Simulation summary

Tl2SnI4 (Cmmm) by r2SCAN+rVV10 -> valence-band separation Ev1 − Ev2 0.73 eV
Ba3LaTa3O12 (R3m) by r²SCAN -> valence-band separation Ev1 − Ev2 0.00 eV
TlPaS3 (R-3) by r2SCAN+rVV10 -> valence-band separation Ev1 − Ev2 0.68 eV
LiCeAgSe3 (P21/m) by r²SCAN -> valence-band separation Ev1 − Ev2 0.20 eV